DFT results

r2SCAN run on Ba3GeSe5 (space group I4/mcm, #140) finished: me* = 0.56 m0
PBEsol run on NaTlSeTe (space group I212121) finished: me* = 0.15 m0
HSE06 run on Sn5SSe3Te (space group I4mm, #107) (remark: doubtful: the gap is so narrow that the bands may be inverted) finished: me* = 0.17 m0
HSE06 run on CdPbSe2 (space group Pmc21, #26) finished: me* = 0.48 m0
TASK run on SnCd3Se4 (space group I-42m, #121) finished: me* = 0.63 m0
r2SCAN run on MgCd4SSe4 (space group Imm2) finished: me* = 0.13 m0
r2SCAN+rVV10 run on GaIn2YN4 (space group Pmm2, #25) finished: me* = 0.16 m0
PBEsol run on TiSn3S7Se (space group R3m) finished: me* = 0.64 m0
HISS+SOC run on AuRbCs2C4N4 (space group Cc, #9) finished: me* = 1.33 m0
LAK run on yttrium orthotantalate (space group P4/nbm, #125) finished: me* = 3.26 m0
PBEsol run on SrBaKRbCl6 (space group R3, #146) finished: me* = 0.45 m0
r2SCAN run on barium hafnium sulfide (space group R-3c, #167) finished: me* = 0.33 m0
EV93 run on GaBP2 (space group P-4m2, #115) finished: me* = 0.27 m0
PBEsol run on Ca4SbTe2Cl (space group I4/mmm, #139) (remark: doubtful) finished: me* = 0.36 m0
r2SCAN+rVV10 run on MnPb2I6 (space group P-31m, #162) (remark: doubtful) finished: me* = 0.47 m0
SOGGA run on Cd2SrF6 (space group P-31m, #162) finished: me* = 0.55 m0
PBEsol run on AuSr2O2F (space group R-3m, #166) finished: me* = 0.71 m0
PBEsol run on BeCd2S2Te (space group I-4m2, #119) finished: me* = 0.13 m0
EV93 run on Al3Ga5Sb8 (space group P3m1, #156) finished: me* = 0.07 m0
optB86b-vdW run on RbCsAg3AuSb2 (space group Cm) (remark: doubtful) finished: me* = 0.30 m0
PBEsol run on CaMg7Se8 (space group F-43m) finished: me* = 0.19 m0
LAK run on HfCa2OS3 (space group Immm, #71) finished: me* = 0.51 m0
r2SCAN run on ZrAg2KCsS4 (space group P2, #3) finished: me* = 0.42 m0
PBEsol run on YAgSe2 (space group C2/m) finished: me* = 0.94 m0
HSE06 run on ZnC2N2S2 (space group C2/m, #12) finished: me* = 1.04 m0
TPSS run on AlInSc2N4 (space group Cmmm, #65) (remark: doubtful) finished: me* = 0.29 m0
PBEsol run on LiNaK2S2 (space group P-4m2, #115) finished: me* = 0.31 m0
MS1 run on ScGeIO6 (space group P312) finished: me* = 0.69 m0
WC run on Sc3RhS6 (space group R-3, #148) finished: me* = 0.97 m0
PBEsol run on TlLaTe2 (space group R3m) finished: me* = 0.57 m0
HSE06 run on AlInO3 (space group R3c, #161) finished: me* = 0.31 m0
HSE06+D3(BJ) run on MgZnHgCl6 (space group Cm) finished: me* = 0.54 m0